First-principles data

formula, symmetry, case, functional, D(EF) [states/eV per atom], Fermi-surface average of vF [10⁵ m/s]
trigonal PbSiGe2, "P3m1, No. 156", at 4.5 gigapascals, PBE, 0.211, 4.515